{"formula": "Nb2VFe3", "sg": "P63/mmc", "xc": "r2SCAN meta-GGA", "mean Bader basin volume (Nb) [Å³]": 15.5, "mean Bader basin volume (V) [Å³]": 11.5, "mean Bader basin volume (Fe) [Å³]": 13.7}
{"formula": "Ca3PuTe4", "sg": "P4/mmm", "xc": "r2SCAN+rVV10", "mean Bader basin volume (Ca) [Å³]": 14.7, "mean Bader basin volume (Pu) [Å³]": 24.5, "mean Bader basin volume (Te) [Å³]": 46.7}
{"formula": "intermetallic YZnAl₂", "sg": "Cmcm, orthorhombic", "xc": "r2SCAN meta-GGA", "mean Bader basin volume (Y) [Å³]": 16.5, "mean Bader basin volume (Zn) [Å³]": 22.1, "mean Bader basin volume (Al) [Å³]": 19.0}
{"formula": "intermetallic Zr₆CoZn₅", "sg": "Immm, orthorhombic", "xc": "r2SCAN meta-GGA", "mean Bader basin volume (Zr) [Å³]": 16.5, "mean Bader basin volume (Co) [Å³]": 19.6, "mean Bader basin volume (Zn) [Å³]": 19.7}
{"formula": "PbS", "sg": "I4/mmm", "xc": "r2SCAN+rVV10", "mean Bader basin volume (Pb) [Å³]": 27.2, "mean Bader basin volume (S) [Å³]": 29.8}
{"formula": "intermetallic Rh₅Ir₄", "sg": "I4/mmm, tetragonal", "xc": "r2SCAN meta-GGA", "mean Bader basin volume (Rh) [Å³]": 13.3, "mean Bader basin volume (Ir) [Å³]": 14.7}
{"formula": "Nb3MnFe8", "sg": "R3m", "xc": "r2SCAN meta-GGA", "mean Bader basin volume (Nb) [Å³]": 14.9, "mean Bader basin volume (Mn) [Å³]": 12.9, "mean Bader basin volume (Fe) [Å³]": 12.9}
{"formula": "scandium vanadium boride (ScVB₄)", "sg": "P6/mmm, hexagonal", "xc": "r2SCAN meta-GGA", "mean Bader basin volume (Sc) [Å³]": 9.2, "mean Bader basin volume (V) [Å³]": 8.2, "mean Bader basin volume (B) [Å³]": 8.8}
{"formula": "Si₁₉Te₈", "sg": "R3c, rhombohedral", "xc": "r2SCAN meta-GGA", "mean Bader basin volume (Si) [Å³]": 17.5, "mean Bader basin volume (Te) [Å³]": 31.7}
{"formula": "intermetallic Mg₂AgZn₃", "sg": "Fmmm, orthorhombic", "xc": "r2SCAN meta-GGA", "mean Bader basin volume (Mg) [Å³]": 6.3, "mean Bader basin volume (Ag) [Å³]": 26.1, "mean Bader basin volume (Zn) [Å³]": 20.8}
{"formula": "potassium aluminum antimonide (K₃AlSb₂)", "sg": "Ibam, orthorhombic", "xc": "r2SCAN+rVV10", "mean Bader basin volume (K) [Å³]": 26.1, "mean Bader basin volume (Al) [Å³]": 11.5, "mean Bader basin volume (Sb) [Å³]": 64.6}
{"formula": "lanthanum gallium selenide (La₃GaSe₆)", "sg": "Cmc2₁, orthorhombic", "xc": "r2SCAN+rVV10", "mean Bader basin volume (La) [Å³]": 22.2, "mean Bader basin volume (Ga) [Å³]": 15.1, "mean Bader basin volume (Se) [Å³]": 35.1}
{"formula": "intermetallic Ba₂Ag₅Al₅", "sg": "Amm2, orthorhombic", "xc": "r2SCAN meta-GGA", "mean Bader basin volume (Ba) [Å³]": 28.3, "mean Bader basin volume (Ag) [Å³]": 27.2, "mean Bader basin volume (Al) [Å³]": 14.5}
{"formula": "AgSn₂(PO₄)₃", "sg": "R-3c, rhombohedral", "xc": "r2SCAN meta-GGA", "mean Bader basin volume (Ag) [Å³]": 21.6, "mean Bader basin volume (Sn) [Å³]": 9.3, "mean Bader basin volume (P) [Å³]": 2.8, "mean Bader basin volume (O) [Å³]": 15.9}
{"formula": "intermetallic Sr₅AgZn₂", "sg": "I4/mcm, tetragonal", "xc": "r2SCAN meta-GGA", "mean Bader basin volume (Sr) [Å³]": 27.1, "mean Bader basin volume (Ag) [Å³]": 60.9, "mean Bader basin volume (Zn) [Å³]": 43.6}
{"formula": "K₂C₂O₄", "sg": "Pbam, orthorhombic", "xc": "r2SCAN meta-GGA", "mean Bader basin volume (K) [Å³]": 18.9, "mean Bader basin volume (C) [Å³]": 5.2, "mean Bader basin volume (O) [Å³]": 16.3}